Q: What does LAK on r2SCAN geometries give for a Ga atom (bonded to 5 O; 3.86 Å from the defect) at an O vacancy (charge 0; the missing O was bonded to 1 Ga and 3 Zn; nearest metals Zn at 1.4 Å, Zn at 1.8 Å, Zn at 2.1 Å, Ga at 2.2 Å and Ga at 3.5 Å) in a-Ga-Zn-O (cation ratio Ga:Zn = 1:1) (remark: such values missed their lab check; a learned potential made the glass)?
A: The NQCC C_Q for Ga-71 is -22.2 MHz.

Task: estimate the LAK on r2SCAN geometries result for a Ga atom (bonded to 4 O; 3.74 Å from the defect) at interstitial H (charge -1; as a hydroxyl; nearest metals Ga at 2.5 Å, Ga at 2.8 Å, Ga at 2.8 Å, Ga at 2.8 Å and Zn at 3.2 Å) in a-Ga-Zn-O (cation ratio Ga:Zn = 5:1) (remark: such values missed their lab check; a learned potential made the glass; metals trap two of the electrons).
Answer: NQCC C_Q for Ga-71 -28.9 MHz

Q: What does HSE06 on r2SCAN geometries give for a Ga atom (bonded to 4 O; 3.56 Å from the defect) at an O vacancy holding two H (charge +2; as one H on metal and a hydroxyl; the missing O was bonded to 1 In and 2 Ga; nearest metals Ga at 1.9 Å, In at 1.9 Å, Ga at 3.1 Å, Ga at 3.2 Å and Ga at 3.6 Å) in amorphous In-Ga-Zn oxide (In:Ga:Zn = 2:3:1) (remark: such values missed their lab check; a learned potential made the glass; includes a lasting rearrangement of the glass)?
A: The NQCC C_Q for Ga-71 is -18.3 MHz.

Task: estimate the HSE06 on r2SCAN geometries result for a Ga atom (bonded to 4 O at 1.80 to 1.88 Å) in a-Ga-Zn-O (cation ratio Ga:Zn = 2:1) (undefected host, quenched structure no. 5) (remark: such values missed their lab check; a learned potential made the glass).
Answer: NQCC C_Q for Ga-71 -17.7 MHz

Task: estimate the HSE06 on r2SCAN geometries result for a Ga atom (bonded to 5 O; to 4 O without the defect; 2.34 Å from the defect) at interstitial H (charge -1; as a hydroxyl; nearest metals Ga at 2.3 Å, Ga at 2.4 Å, In at 2.5 Å, Ga at 2.6 Å and In at 2.9 Å) in non-crystalline In–Ga–Zn oxide with [In]:[Ga]:[Zn] = 1:2:1 (remark: such values missed their lab check; a learned potential made the glass; metals trap two of the electrons, and in HSE06 such forms are almost never as stable as charge +1; includes a lasting rearrangement of the glass).
Answer: NQCC C_Q for Ga-71 -24.8 MHz

Q: What does r2SCAN give for a Ga atom (bonded to 4 O; 2.71 Å from the defect) at an O vacancy (charge +2; the missing O was bonded to 3 Ga; nearest metals Ga at 1.4 Å, Ga at 2.0 Å, Ga at 2.3 Å, Ga at 2.7 Å and Ga at 3.3 Å) in amorphous Ga2O3 (remark: such values missed their lab check; a learned potential made the glass)?
A: The NQCC C_Q for Ga-71 is -8.0 MHz and the ηQ is 0.47.